At the PBE level, MgCd2ZnTe4 in Cm shows a computed energy band gap of 1.00 eV.

At the PBE level, MnSO4 in Cmcm shows a computed energy band gap of 1.52 eV.

According to HSE03, the Ga3PAs2 (100) surface in Imm2 (film thickness 7.9 Å) has a computed energy band gap of 1.56 eV.

At the HSE06 level, BiSbAsPO8 in Pm shows a computed energy band gap of 4.66 eV.

According to r2SCAN, the TaNbN2 (11-20) surface in P-6m2 (film thickness 8.8 Å) has a computed energy band gap of 0.00 eV.

In experiments on bulk Mn3Ir (L12 (AuCu3 type), Pm-3m), the band gap is 0 eV (metallic, no gap). According to LDA, the Mn3Ir (10-10) surface in P63/mmc (film thickness 4.4 Å) (remark: doubtful) has a computed energy band gap of 0.00 eV.

At the HSE06@PBE level, HfPtS2Se2 in Pm shows a computed energy band gap of 1.00 eV.

According to HSE06@PBE, a 2D sheet of HfZrSe4 in C2/m (thickness 1 layer) has a computed energy band gap of 1.19 eV.